Computed values

- orthorhombic ordered Mg<sub>0.75</sub>Zn<sub>0.25</sub>Se<sub>0.5</sub>Te<sub>0.5</sub> in Amm2: r²SCAN m<sub>e</sub>* 0.19 mₑ
- TiSiC2 in P-4m2: mBJ m<sub>e</sub>* 0.56 mₑ
- Cd2ZnO3 in Cc: r²SCAN (remark: doubtful: the gap is so narrow that the bands may be inverted) m<sub>e</sub>* 0.06 mₑ
- monoclinic PbAg<sub>2</sub>SiSTe<sub>3</sub> in Cm: BEEF-vdW m<sub>e</sub>* 0.56 mₑ
- SnPbSe4O12 in P-1: SCAN+rVV10 (remark: doubtful) m<sub>e</sub>* 2.06 mₑ
- NaAgMgSiTe4 in I-4: TASK m<sub>e</sub>* 0.88 mₑ
- monoclinic Cs<sub>5</sub>F<sub>4</sub>I in C2/m: r2SCAN+D4 m<sub>e</sub>* 0.47 mₑ
- cubic BaY<sub>2</sub>O<sub>4</sub> in Fd-3m: r2SCAN+D3(BJ)-ATM m<sub>e</sub>* 0.47 mₑ
- cubic KBaP in F-43m: SCAN m<sub>e</sub>* 0.27 mₑ
- monoclinic Au<sub>3</sub>NbSeS<sub>2</sub>Te in Cm: r²SCAN m<sub>e</sub>* 0.27 mₑ
- monoclinic Pb<sub>2</sub>ZnO<sub>2</sub>BrCl in Cm: r2SCAN+rVV10 m<sub>e</sub>* 0.44 mₑ
- monoclinic ordered AlP<sub>0.4</sub>As<sub>0.6</sub> in Cm: WC (remark: doubtful) m<sub>e</sub>* 0.31 mₑ